Computed values

* intermetallic HfNi2Rh (space group P4/mmm): r2SCAN bulk modulus K 207 GPa
* antiperovskite AlGd3C(100) surface: r2SCAN (remark: on the Gd2C side of (100), N next to Gd, H to C and Gd) kinetic barrier to dissociation of surface-bound NH3 with the r2SCAN meta-GGA 0.51 eV, NH3 dissociation TS energy (r2SCAN) -0.136 eV
* Ni28Si42N (space group P1), NSP calculation: r2SCAN volume per atom 12.8 Å³/atom
* HfZrN (space group P3m1), (10-11) surface: RPBE non-dissociative N2 adsorption energy with the RPBE functional -2.40 eV